Task: estimate the BEEF-vdW result for a neutral Ge interstitial in SrGeN2 (P21/c) (32-atom cell, from the pure elements) (remark: doubtful: it includes the strain energy of another functional's geometry).
Answer: formation energy E_f 4.53 eV

Q: What does r²SCAN give for Ir substituting for Co in Y3Fe7Co2 (C2/m) (1 in 6)?
A: The electronic density of states near the Fermi level (within about 0.4 eV) is 0.697 states/eV per atom, the spin polarization ratio near the Fermi energy is -54.26 %, the net spin magnetisation per cell is 54.34 μ_B and the maximum spin magnetic moment on a single atom is 2.767 μ_B.

Q: What does HISS give for CdGe₂O₆Sn(001) (C2/c, monoclinic) (film thickness 5.3 Å)?
A: The calculated band gap Eg is 3.94 eV.

Q: What does HISS give for the point defect S_B in MoB₃ (molybdenum triboride) (R3̄m, rhombohedral) (1 of 24 replaced)?
A: The electronic density of states near the Fermi level (within about 0.4 eV) is 0.158 states/eV per atom.